Fe$_{3}$PtMn$_{4}$ [Pmmm]; GGA-PBEsol; theoretical density: 11.19 g/cm^3; average nearest-neighbour interatomic distance: 2.370 angstrom; lattice constant a: 2.509 angstrom; b-axis lattice constant: 4.988 angstrom; c lattice constant: 6.907 angstrom; mean distance between the manganese site and the 12 closest atoms: 2.483 angstrom
Sc$_{4}$AgNi$_{2}$Li [R$\bar{3}$m]; r²SCAN; theoretical density: 4.894 g/cm^3; average nearest-neighbour interatomic distance: 2.776 angstrom; lattice constant a: 4.610 angstrom; c lattice constant: 22.78 angstrom; mean distance between the lithium site and the 8 closest atoms: 2.818 angstrom